## LaAlGa$_2$O$_6$ [R3]
PBEsol results
direction-averaged hole mass m$_h$ (harmonic mean): 1.947 m0

## NiCdBi8 [C222]
PET-OMat-S (machine-learned potential) results
remark: without LO-TO splitting
top zone-centre optical mode: 136 cm⁻¹

## PtSSe, sheet, +4.8% biaxial strain in its plane
PBEsol results
mean NN distance: 2.451 Å
thickness between the outermost atoms: 2.490 Å
shortest Se–neighbor distance in the first coordination shell: 2.511 Å
maximum distance from Se to its first-shell neighbors: 2.554 Å

## Cd$_5$Ga$_3$ [Pmmm], +3% biaxial (010) strain at constant perpendicular cell length
PBEsol results
remark: doubtful
near-Fermi-level density of states (DOS, window half-width ≈ 0.2 eV): 0.352 states/eV per atom
strain energy: 11.99 meV atom⁻¹